crystal & case & method & remark & binding energy E$_{b}$ of the titanium 2p3/2 level with respect to the vacuum level of the surface without adsorbates (calibrated to one measured line) [eV] \\
\hline
TiO$_{2}$(001) (anatase, hydroxylated, terminal OH at 4.7 nm⁻²) & surface Ti atom (bonded to 6 O, and to O of the adsorbate; 3.9 Å below the adsorbate-free surface's top heavy atom) beside adsorbed atomic O, adsorbate coverage of 0.78 per nm² & PBEsol ΔSCF on r²SCAN+rVV10 geometries & the real surface's full reconstruction is left out; its calibration, in a metal, may not carry over; a bond of the surface opens; less sure for a transition metal in a compound & 462.95 \\